Calculated properties

## clean (100) surface of TiN, Mo(CO)6 adsorbed on a full inhibitor layer of diethyl sulfide (bound by Et2S → C2H5S* + C2H5*; 2.2 per nm²), 1.78 nm² periodic slab model
r2SCAN+rVV10 results
remark: not checked against measurements
molecular adsorption energy (negative if bound): -0.93 eV

## clean tungsten (110) surface, reaction [C6H5N]H* + LaCp3 → [C6H5N]La(C5H5)2* + CpH (LaCp3 = tris(cyclopentadienyl)lanthanum) at a full inhibitor layer of aniline (bound by aniline → C6H6N* + ½ H2; 2.7 per nm²), 1.48 nm² supercell, gas pressure 10 Pa
transition-state theory on optB88-vdW//r2SCAN+rVV10 results
remark: not checked against measurements; with estimated vibrations
log10 of the net rate per site in s⁻¹, ignoring competing reactions (150 °C): -5.9
log10 of the net rate per site in s⁻¹, ignoring competing reactions (250 °C): -3.4
log10 of the net rate per site in s⁻¹, ignoring competing reactions (350 °C): -3.2